Computed values

## clean bixbyite In$_{2}$O$_{3}$(111) surface, Cl atom (bonded to 2 In of the surface) of reacted SiMe3Cl (split into C3H9Si (on O) and Cl (on In)), 0.56 nm⁻² coverage
HSE06 ΔSCF on r2SCAN+rVV10 geometries results
remark: its lab check passed, but had no case like this; other products may be lower
Cl 2p3/2 BE (vs. E$_{vac}$ of the adsorbate-free surface, one-point calibration to experiment): 203.49 eV

## clean C54-TiSi$_{2}$(001) slab, Cl atom (bonded to Si) of intact adsorbed SiHCl3, 0.64 nm⁻² coverage
r2SCAN ΔSCF on r2SCAN+rVV10 geometries results
remark: its lab check passed, but had no case like this; the thin slab distorts; the surface is metastable, as it has a lower form; at best metastable, as a reacted form is lower; a charge-transfer final state, so the main line may lie higher
binding energy E$_{b}$ of the chlorine 2p3/2 level with respect to the Fermi energy after calibration to one experimental line: 201.21 eV

## hydroxylated monoclinic HfO2(-111), with 2.3 terminal OH and 2.3 bridging OH per nm², Cl atom (in Cl4Mo; bonded to Mo, and to Hf of the surface; Cl-Mo 2.61 Å, Cl-surface Hf 2.57 Å) of the adsorbed product of the step O-H* + MoCl5 → O-MoCl4* + HCl, coverage 0.76 per nm²
HSE06 ΔSCF on r2SCAN+rVV10 geometries results
remark: its lab check passed, but had no case like this; the product may have lower forms
Cl 2p3/2 BE (vs. E$_{vac}$ of the adsorbate-free surface, one-point calibration to experiment): 203.41 eV

## α-cristobalite SiO$_{2}$(101) with 4.9 Q³ silanols/nm², Cl atom (in CH3AlCl; bonded to Al; accepting an H bond from O) of the adsorbed product of the step O-H* + AlMe2Cl → O-AlMeCl* + CH4, 0.61 nm⁻² coverage
r2SCAN ΔSCF on r2SCAN+rVV10 geometries results
remark: its lab check passed, but had no case like this; the product may have lower forms
Cl 2p3/2 BE (vs. E$_{vac}$ of the adsorbate-free surface, one-point calibration to experiment): 204.86 eV

## pristine Cu(111), Cl atom (bonded to 3 Cu of the surface) of the adsorbed product of the step MoCl5 → MoCl4* + Cl*, 1.14 nm⁻² coverage
PBEsol ΔSCF on r2SCAN+rVV10 geometries results
remark: its lab check passed, but had no case like this; the product may have lower forms
binding energy E$_{b}$ of the chlorine 2p3/2 level with respect to the Fermi energy after calibration to one experimental line: 198.38 eV

## Si(100)-(2×1) with one NH$_{2}$ and one H coadsorbed on each dimer in a non-alternating arrangement along the row, Cl atom (bonded to Si of the surface) of reacted Cl2 (split into Cl (on Si) and Cl (with no bond to the surface)), 0.85 nm⁻² coverage
PBEsol ΔSCF on r2SCAN+rVV10 geometries results
remark: other products may be lower
Cl 2p3/2 BE (vs. E$_{vac}$ of the adsorbate-free surface, one-point calibration to experiment): 203.34 eV

## pristine Mo(110), Cl atom (bonded to 3 Mo of the surface; one of 3 alike) of the adsorbed product of the step TiCl2* → TiCl* + Cl* (earlier: TiCl4 dissociates at its bond to Cl, then the fragment gives Cl to the face), 0.89 nm⁻² coverage
PBEsol ΔSCF on r2SCAN+rVV10 geometries results
remark: its lab check passed, but had no case like this; the product may have lower forms
binding energy E$_{b}$ of the chlorine 2p3/2 level with respect to the Fermi energy after calibration to one experimental line: 199.42 eV

## pristine Ir(111), Cl atom (in CH3Cl2Si; bonded to Si, and to Ir of the surface) of reacted SiMeCl3 (split into CH3Cl2Si (on Ir) and Cl (on Ir)), 0.98 nm⁻² coverage
PBEsol ΔSCF on r2SCAN+rVV10 geometries results
remark: its lab check passed, but had no case like this; other products may be lower
binding energy E$_{b}$ of the chlorine 2p3/2 level with respect to the Fermi energy after calibration to one experimental line: 198.83 eV

## hydroxylated α-Al$_{2}$O$_{3}$(0001) surface with 15.3 bridging OH groups per nm², Cl atom (bonded to Ga; accepting 2 H bonds from O) of intact adsorbed GaCl, 0.73 nm⁻² coverage
HSE06 ΔSCF on r2SCAN+rVV10 geometries results
remark: its lab check passed, but had no case like this; partly dissociated, with a bond stretched by over 18%
Cl 2p3/2 BE (vs. E$_{vac}$ of the adsorbate-free surface, one-point calibration to experiment): 201.59 eV

## bare β-Si3N4(0001), Cl atom (in BCl2; bonded to B, and to Si of the surface) of reacted BCl3 (split into BCl2 (on N and Si) and Cl (on Si)), coverage 0.67 per nm²
HSE06 ΔSCF on r2SCAN+rVV10 geometries results
remark: its lab check passed, but had no case like this; the surface is metastable, as it has a lower form; other products may be lower
Cl 2p3/2 BE (vs. E$_{vac}$ of the adsorbate-free surface, one-point calibration to experiment): 206.91 eV

## GaN(0001), with OH on three in four of the top Ga atoms and H2O on the rest, Cl atom (in ClMoO2; bonded to Mo; accepting an H bond from O) of the adsorbed product of the step O-H* + MoO2Cl2 → O-MoO2Cl* + HCl, coverage 0.95 per nm²
PBEsol ΔSCF on r2SCAN+rVV10 geometries results
remark: its lab check passed, but had no case like this; the slab has an unscreened polarization field; the surface is metastable, as it has a lower form; the slab's own field lowers the top's lines by roughly 0.2 eV against the substrate's; the product may have lower forms
Cl 2p3/2 BE (vs. E$_{vac}$ of the adsorbate-free surface, one-point calibration to experiment): 203.08 eV

## clean (010)-oriented NiSi surface (Pnma convention, b shorter than a and c), Cl atom (bonded to Mo, and to Si of the surface; one of 2 alike) of intact adsorbed MoOCl4, 0.89 nm⁻² coverage
r2SCAN ΔSCF on r2SCAN+rVV10 geometries results
remark: its lab check passed, but had no case like this; the thin slab distorts; the surface is metastable, as it has a lower form; at best metastable, as a reacted form is lower
binding energy E$_{b}$ of the chlorine 2p3/2 level with respect to the Fermi energy after calibration to one experimental line: 199.00 eV

## O-terminated TiN(111) (1 ML of O on the sites of the next N layer, with H on one third of the O atoms), Cl atom (bonded to Ti of the surface) of adsorbed atomic Cl, 1.08 nm⁻² coverage
r2SCAN ΔSCF on r2SCAN+rVV10 geometries results
remark: its lab check passed, but had no case like this; an idealized termination; a bond of the surface opens; the hole is probably overscreened in this small cell
binding energy E$_{b}$ of the chlorine 2p3/2 level with respect to the Fermi energy after calibration to one experimental line: 199.33 eV

## bare RuAl(110), Cl atom (in ClIn; bonded to In, and to Ru of the surface) of reacted InCl3 (split into ClIn (on Ru) and 2 × Cl (on Al and Ru)), coverage 1.00 per nm²
PBEsol ΔSCF on r2SCAN+rVV10 geometries results
remark: its lab check passed, but had no case like this; other products may be lower
binding energy E$_{b}$ of the chlorine 2p3/2 level with respect to the Fermi energy after calibration to one experimental line: 198.25 eV

## AlN(0001) surface with 3/4 of the topmost Al atoms terminated by NH$_{2}$ and the remaining 1/4 by NH$_{3}$, Cl atom (bonded to Zr; accepting an H bond from N; one of 4 alike) of intact adsorbed ZrCl4, 1.00 nm⁻² coverage
HSE06 ΔSCF on r2SCAN+rVV10 geometries results
remark: its lab check passed, but had no case like this; the slab has an unscreened polarization field; the slab's own field lowers the top's lines by roughly 0.55 eV against the substrate's
Cl 2p3/2 BE (vs. E$_{vac}$ of the adsorbate-free surface, one-point calibration to experiment): 201.48 eV

## pristine Ru(0001), Cl atom (bonded to Zr, and to Ru of the surface; one of 2 alike) of intact adsorbed ZrCl4, 0.99 nm⁻² coverage
RPBE ΔSCF on r2SCAN+rVV10 geometries results
remark: its lab check passed, but had no case like this
binding energy E$_{b}$ of the chlorine 2p3/2 level with respect to the Fermi energy after calibration to one experimental line: 198.64 eV